At the HSE level, Ni at an interstitial site in tetragonal ZrSiO₄ in No. 141 (μ_i = μ_i(pure element) for every species) (remark: a lower state may be missing; a hybrid suits this metal reservoir poorly; not checked against measurements) shows a formation energy with the Fermi level at midgap of 2.02 eV, an equilibrium charge state for a mid-gap Fermi level of 2 e, an E_form at the VBM (q = +3) of -4.75 eV, an E_form at the VBM (q = +2) of -4.44 eV, an E_form at the VBM (q = +1) of -1.02 eV and an E_form at the VBM (q = 0) of 4.04 eV.